DFT results

Ni(CH3C(O)CHC(CH2)O)(acac) adsorbed on Ni/Si-terminated NiSi(010) (axes b < a < c), acac: acetylacetonate; rev-vdW-DF2 (remark: this method missed its lab check); reaction energy to form it from solid nickel and gaseous CH₄, H₂O and H₂: 7.32 eV
interstitial O near the Al₂O₃–GaAs(001) interface (Ga-terminated GaAs), 1.0 Å into the amorphous Al2O3 from interface 2, the lower cation-terminated (001) face of GaAs against Al2O3, bonded to 1 Al + 2 Ga at charge +2, bonded to 1 Al + 2 Ga at charge -2, Fermi level at the VBM of GaAs, against O2 molecules; DFT-HSE06 (remark: one site in one model; the defect moves or rebonds away from this site; its depth differs with its charge; not checked against measurements); defect formation energy in charge state +2: -1.86 eV
Ir(CH2CHCH) adsorbed on Ir(100); rev-vdW-DF2 (remark: this method missed its lab check); formation energy relative to Ir(s), CH₄(g) and H₂(g): 2.46 eV
Ni(CH2CHCH2)Cp adsorbed on Al/Ni-terminated NiAl(110) precovered with 3.0 (Cp) per nm², 1.64 nm² cell; optB88-vdW//rev-vdW-DF2 (remark: the same calculation in rev-vdW-DF2 missed its lab check on clean surfaces); formation energy relative to gaseous Ni(CH2CHCH2)Cp: -0.72 eV
cyclic C(CH₃)CH₂CH₂CH₂CH₂ adsorbed on the Rh(100) surface; rev-vdW-DF2 (remark: this method missed its lab check); formation energy (reference species: CH₄(g), H₂(g)): 3.71 eV
O vacancy near the interface of ZrO₂/SiO₂ on Si(001), 0.4 Å into the amorphous SiO2 from interface 3, the second interface of SiO2 with ZrO2, at a site bonded to 1 Si + 2 Zr, Fermi level at the VBM of Si, against O2 molecules; DFT-r2SCAN (remark: one site in one model; not checked against measurements); defect formation energy in charge state +2: 6.43 eV; defect formation energy in charge state 0: 5.66 eV
CHC(CH)N adsorbed on the Co/Si-terminated CoSi₂(110) surface; rev-vdW-DF2 (remark: this method missed its lab check); formation energy w.r.t. CH₄(g) + NH₃(g) + H₂(g): 3.07 eV
ZrHCl₃ adsorbed on Al-terminated D023-ZrAl₃(110); optB88-vdW//rev-vdW-DF2 (remark: the same calculation in rev-vdW-DF2 missed its lab check); formation energy relative to Zr(s), HCl(g) and H₂(g): -6.67 eV
one added water molecule (whole or as two hydroxyls) in amorphous Ga2O3, mean over sites beside voids, Fermi level at the conduction band minimum, against water vapour; DFT-r2SCAN (remark: a learned potential made the glass; not checked against measurements, and a related check on crystals missed; without dispersion); formation energy, charge 0, as two hydroxyls: -1.06 eV; defect formation energy in charge state 0, molecular (undissociated) form: -0.64 eV
single oxygen vacancy near the interface between (100)-oriented orthorhombic HfO₂ and the amorphous Al₂O₃ beneath it, 5.1 Å into the amorphous Al2O3 from interface 2, at a site bonded to 3 Al, Fermi level at the VBM of orthorhombic HfO2, against O2 molecules; DFT-HSE06 (remark: one site in one model; not checked against measurements); defect formation energy in charge state +1: 3.17 eV; defect formation energy in charge state 0: 6.41 eV
Ni(cyclo[CCHCHCHCH])(CH₂CHCH₂) on the Al-terminated Ni₂Al₃(10-11) surface; optB88-vdW//rev-vdW-DF2 (remark: the same calculation in rev-vdW-DF2 missed its lab check; an adsorbate's ring lies on the surface, and has nearly left its metal); formation energy relative to Ni(s), CH₄(g) and H₂(g): 6.39 eV
Si-site vacancy near SiO₂ on Si(001), model #3, 0.5 Å into the Si from interface 1, at a site bonded to 4 Si, Fermi level at the VBM of Si, against Si; HISS (remark: one site in one model; includes a wider rearrangement of the stack; not checked against measurements); defect formation energy in charge state 0: 0.81 eV
C₂H₅(ads) on the mixed Si–Ti termination of C54-TiSi₂(131) (unit cell edges a < b < c); r2SCAN+rVV10//rev-vdW-DF2 (remark: the same calculation in rev-vdW-DF2 missed its lab check); formation energy (reference species: CH₄(g), H₂(g)): 0.67 eV
interstitial H2O (molecular or as 2 OH) in a-In-Ga-Zn-O with In:Ga:Zn = 1:2:1, at a site beside a void where it rests at charge 0 as two hydroxyls, with O bonded to Ga at 1.96 Å, Ga at 1.98 Å, and O bonded to In at 2.22 Å, In at 2.27 Å, In at 2.28 Å, Fermi level at the conduction band minimum, against water vapour; DD-PBE0 (remark: a learned potential made the glass; not checked against measurements, and a related check on crystals missed; without dispersion; one site in one model); formation energy in charge state 0: -1.52 eV
CH₂OH adsorbed on Ru(0001) with an O precoverage of 5.9 nm⁻², 1.02 nm² cell; rev-vdW-DF2 (remark: this method missed its lab check on clean surfaces); formation energy w.r.t. CH₄(g) + H₂O(g) + H₂(g): 0.95 eV; change in adsorption energy relative to the clean surface (positive = weaker binding): 0.17 eV
Cl at an interstitial site in amorphous In-Zn oxide (In:Zn = 1:1 at. ratio), at a site where it rests at charge -1 as a chloride ion, with Cl bonded to Zn at 2.36 Å, Zn at 2.51 Å, Zn at 2.69 Å, Fermi level at the conduction band minimum, against ½Cl2; HISS (remark: a learned potential made the glass; not checked against measurements; one site in one model); formation energy in charge state -1: -1.13 eV